HSE06+D3 predicts that MgGeO3 [P21/m] (at 4 GPa) has a longest O–X distance (X = first-shell neighbor) of 1.771 Å and a relative volume variation of -6.599 %.
HSE predicts that lanthanum zirconate [C2/m] (+3% (001) biaxial strain) has a longest O–X distance (X = first-shell neighbor) of 2.024 Å and an ε_⊥ (normal to the (001) plane) of -3.837 %.
r²SCAN gives In2CaSiO6 [Cc] (-3.6% (001) biaxial strain) a longest O–X distance (X = first-shell neighbor) of 2.486 Å and an ε_⊥ (normal to the (001) plane) of 2.786 %.
r2SCAN+D3(BJ) predicts that C24H20O4 [P2_1/c] (2 GPa) has a longest O–X distance (X = first-shell neighbor) of 1.437 Å.
HSE gives wolframite InTaO4 [P2/c] (+1% biaxial strain in the (001) plane) a longest O–X distance (X = first-shell neighbor) of 2.142 Å and an ε_⊥ (normal to the (001) plane) of -0.864 %.
r²SCAN gives Ge2SnSiO8 [Pmmm] (+2% strain applied along the [001] axis) a longest O–X distance (X = first-shell neighbor) of 2.055 Å and a mean lateral strain ε_lat of -0.168 %.
r²SCAN predicts that manganese sulfate [Cmcm] has a longest O–X distance (X = first-shell neighbor) of 1.500 Å.
r²SCAN gives Bi2GeO5 [Cmc2_1] (-1.2% strain applied along the [010] axis) a longest O–X distance (X = first-shell neighbor) of 2.779 Å and a mean lateral strain ε_lat of 0.310 %.
HSE06+D3 gives C7H3ClN2O2 [P-1] (-1.6% strain applied along the [010] axis) a longest O–X distance (X = first-shell neighbor) of 1.222 Å.
r²SCAN predicts that HfWO5 [C2/m] (+0.5% uniaxial strain along [001]) has a longest O–X distance (X = first-shell neighbor) of 2.258 Å and a mean lateral strain ε_lat of -0.207 %.
r2SCAN+D3(BJ) gives C22H19NOSe [P1] (2 GPa) a longest O–X distance (X = first-shell neighbor) of 1.226 Å.
HSE predicts that gallium vanadate [Cmcm] has a longest O–X distance (X = first-shell neighbor) of 2.007 Å.
r²SCAN predicts that TiSi2O6 [C2] (+2.4% strain applied along the [010] axis) has a longest O–X distance (X = first-shell neighbor) of 1.809 Å.
HSE06+D3 predicts that C18H10Cl2O2S2 [P-1] (1 GPa) has a longest O–X distance (X = first-shell neighbor) of 1.224 Å and a relative volume variation of -7.219 %.
HSE06+D3 predicts that CO2 [Pbcn] (at 8 GPa) has a longest O–X distance (X = first-shell neighbor) of 1.158 Å and a relative volume variation of -30.78 %.
r²SCAN gives thortveitite-type magnesium pyroarsenate (+2% strain applied along the [010] axis) a longest O–X distance (X = first-shell neighbor) of 1.714 Å and a mean lateral strain ε_lat of -0.640 %.
r2SCAN+D3(BJ) gives C13H10N4O5 [C2] (1.5 GPa) a longest O–X distance (X = first-shell neighbor) of 1.234 Å and a relative volume variation of -6.987 %.
r²SCAN predicts that alpha-lead dioxide [Pbcn] (6 GPa) has a longest O–X distance (X = first-shell neighbor) of 2.230 Å and a relative volume variation of -4.780 %.
r2SCAN+D3(BJ) predicts that C16H11ClO [P1] (+1.5% strain applied along the [010] axis) has a longest O–X distance (X = first-shell neighbor) of 1.226 Å and a mean lateral strain ε_lat of -0.713 %.
HSE predicts that B-Ta2O5 [C2/c] (+2% biaxial strain in the (100) plane) has a longest O–X distance (X = first-shell neighbor) of 2.207 Å and an ε_⊥ (normal to the (100) plane) of -0.989 %.
HSE gives TaNO [C2/m] (-0.8% biaxial strain in the (100) plane) a longest O–X distance (X = first-shell neighbor) of 1.963 Å and an ε_⊥ (normal to the (100) plane) of 0.845 %.
r2SCAN+D3(BJ) gives C2H2N4O12 [P2_1/c] (-2.4% (010) biaxial strain) a longest O–X distance (X = first-shell neighbor) of 1.468 Å and an ε_⊥ (normal to the (010) plane) of 1.652 %.
HSE predicts that W2CuYO8 [P-1] has a longest O–X distance (X = first-shell neighbor) of 2.418 Å.
r²SCAN gives Cu3CaO4 [Cmmm] (-0.5% strain applied along the [010] axis) a longest O–X distance (X = first-shell neighbor) of 1.931 Å and a mean lateral strain ε_lat of 0.132 %.
HSE predicts that NaLa2TaO6 [P21/c] (-1% biaxial strain in the (001) plane) has a longest O–X distance (X = first-shell neighbor) of 1.995 Å and an ε_⊥ (normal to the (001) plane) of 1.167 %.
HSE gives anticotunnite lithium oxide (+1.5% strain applied along the [001] axis) a longest O–X distance (X = first-shell neighbor) of 2.042 Å and a mean lateral strain ε_lat of -0.240 %.
r2SCAN+D3(BJ) predicts that C16H22O8 [P-1] (3 GPa) has a longest O–X distance (X = first-shell neighbor) of 1.453 Å and a relative volume variation of -13.23 %.
HSE06+D3 gives C18H8N4O2 [C2/m] (at 4 GPa) a longest O–X distance (X = first-shell neighbor) of 1.228 Å and a relative volume variation of -14.27 %.
HSE06+D3 gives C4O2S4 [P2_1/c] (1.5 GPa) a longest O–X distance (X = first-shell neighbor) of 1.211 Å and a relative volume variation of -12.22 %.
GGA-PBEsol predicts that La2TaNbO8 [C2] (-2.25% biaxial strain in the (100) plane) has a longest O–X distance (X = first-shell neighbor) of 1.939 Å and an ε_⊥ (normal to the (100) plane) of 1.958 %.
GGA-PBEsol gives InCuO [Cmme] (at 5 GPa) a longest O–X distance (X = first-shell neighbor) of 1.836 Å and a relative volume variation of -13.38 %.
r2SCAN+D3(BJ) predicts that SO3 [P21/c] (+1% biaxial strain in the (001) plane) has a longest O–X distance (X = first-shell neighbor) of 1.631 Å and an ε_⊥ (normal to the (001) plane) of -0.539 %.